La2Cu2GeSn (space group P-6m2) / SevenNet-l3i5 (machine-learned potential) / V/N 24 A^3/atom
Y2Se3 (space group P21/m) / r2SCAN+rVV10 / theoretical smallest direct gap 1.712 eV
K4GaBr5 (space group I4) / r2SCAN0 / V/N 35 A^3/atom
Mo6SiAs (space group Pm-3) / DFT (r2SCAN) / λ_ep 0.527 / electron mean free path λ (300 K) 6.099 nm
CuPt-ordered GaAlAs2 (space group R3m), +0.75% biaxial strain in the (0001) plane / GW (G0W0 from HSE06) / theoretical smallest direct gap 1.939 eV
HfZrSnSe6 (space group P312) / HSE06+D3(BJ) / theoretical smallest direct gap 0.651 eV / hole eff. mass (directional harmonic avg.) 0.393 m_0
YHBrI (space group P63mc), uniaxially strained by +2% along [0001] / rVV10 / E_strain 0.963 meV atom⁻¹ / tension-positive uniaxial stress 0.603 GPa
ZnGeO3 ilmenite / hybrid DFT (HSE06) / frequency of the highest optical mode at Γ in the computed cell 720.8 1/cm
Sn2PbGeSe2Te2 (space group Pm), -0.8% biaxial strain parallel to (001) / HISS / theoretical smallest direct gap 0.742 eV
AuAg2Zn (space group I4/mmm), on the lattice of AuCu2Zn / HSEsol / theoretical E_gap 0.0 eV
CB4Cl6O (space group R3m) / r2SCAN+D3(BJ) (remark: without LO-TO splitting) / highest-frequency Γ mode without LO–TO splitting 2195 1/cm
LaMnSbO6 (space group P312), -1% biaxial strain parallel to (10-10) / hybrid DFT (HSE06) / lowest zone-center optical phonon frequency (negative if imaginary) 124.0 1/cm